Calculated properties

When Sr3Ni2Sb4 (space group C2/m) is calculated with r2SCAN+rVV10, the interband ε2 (0.5 eV) is 15, the interband ε2 (0.75 eV) is 13, the interband ε2 (1 eV) is 19, the interband ε2 (1.25 eV) is 23, the interband ε2 (1.5 eV) is 24 and the interband ε2 (2 eV) is 14. When Mg2FeMoO6 (space group P1) is calculated with r2SCAN+U, the energy of formation is -2.30 eV/atom. When LaHfB4 (space group P6/mmm) is calculated with r2SCAN meta-GGA, the bulk modulus is 180 GPa. We ran r2SCAN meta-GGA on BaCoZn2Ge (space group P4/mmm) and found that its magnetisation is 0.11 T and its spin polarisation at Fermi level is 38 %. We ran r2SCAN meta-GGA on EuZnH4 (space group Pnma) and found that its other spins edge below the valence band top is 2.50 eV and its other spins edge above the conduction band bottom is 0.21 eV. We ran r2SCAN+rVV10 on CaIn4SnS8 (space group R3m) and found that its plasma frequency is 1.61 eV, its rms Fermi velocity is 2.96 ×10⁵ m/s, its resistivity times mean free path is 77.3 ×10⁻¹⁶ Ω m², its lowest plasma frequency is 1.48 eV, its highest plasma frequency is 1.83 eV and its resistivity times mean free path along best axis is 58.8 ×10⁻¹⁶ Ω m². We ran r2SCAN meta-GGA on BaPr2FeS5 (space group I4/mcm) and found that its electron density of states mass is 6.1 m_e, its effective density of conduction states at 300 K is 3.8e+20 per cm³, its distance to the next conduction band of its spin is 0.01 eV, its hole mass is 3.7 m_e, its hole density of states mass is 4.9 m_e and its effective density of valence states at 300 K is 2.8e+20 per cm³. We ran r2SCAN+rVV10 on VS4At (space group P-1) and found that its plasma frequency is 0.83 eV, its rms Fermi velocity is 1.79 ×10⁵ m/s, its resistivity times mean free path is 173 ×10⁻¹⁶ Ω m², its lowest plasma frequency is 0.14 eV, its highest plasma frequency is 1.37 eV and its resistivity times mean free path along best axis is 72.1 ×10⁻¹⁶ Ω m².